Computed values

K3Cr2NpS6 (C2/m)
functional: r2SCAN
total magnetic moment per atom: 0.83 Bohr magnetons per atom